Computed values

1. B at the Σ3 (111)[1-10] symmetric tilt grain boundary in fcc Ir, one solute atom per 0.77 nm²: DFT (r2SCAN) (remark: this method missed its lab check) segregation energy from an interstitial site in bulk Ir (negative if bound) (most stable site) 0.02 eV